[r2SCAN+rVV10] clean monoclinic HfO2(-111) surface, surface Hf atom (bonded to 6 O, and to O of the adsorbate; 1.1 Å below the adsorbate-free surface's top heavy atom; one of 3 alike) beside intact adsorbed W(CO)6, coverage 0.76 per nm²: smallest bond length d(Hf–O) = 2.05 Å, maximum Hf–O bond length = 2.23 Å, surface–adsorbate Hf–O bond length = 2.41 Å